Simulation summary

## Sc2AsSb (P6_3/mmc), neutral Sb vacancy, cell size N_atoms = 32
r2SCAN results
mean outward shift of the defect site's first shell of neighbours: 0.046 Å
largest shift of a host atom: 0.046 Å

## Pb3Ti2SnO9 (Pmm2), neutral Pb-on-Ti antisite, cell size N_atoms = 30
r2SCAN results
mean outward shift of the defect site's first shell of neighbours: 0.145 Å
largest shift of a host atom: 0.252 Å

## Mn2IrRhCo2Al2 (P-4m2), neutral Co-on-Al antisite, cell size N_atoms = 32
PBEsol results
mean outward shift of the defect site's first shell of neighbours: -0.030 Å
largest shift of a host atom: 0.073 Å

## BaLaAuTe3 (Cmcm), neutral Te-on-Au antisite, cell size N_atoms = 36
r2SCAN results
mean outward shift of the defect site's first shell of neighbours: 0.391 Å
largest shift of a host atom: 0.982 Å